DFT results

amorphous InGaZnO4 (cooled at 270 K/ps), Ga atom (bonded to 4 O; 2.92 Å from the defect) at an O vacancy (charge +2; the missing O was bonded to 1 In, 1 Ga and 1 Zn; nearest metals Zn at 1.7 Å, In at 2.1 Å, Ga at 2.9 Å, Zn at 3.2 Å and Zn at 3.5 Å)
functional: LAK on r²SCAN geometries
remark: such values missed their lab check; a learned potential made the glass; includes a lasting rearrangement of the glass
⁷¹Ga quadrupolar coupling constant C_Q: -13.8 MHz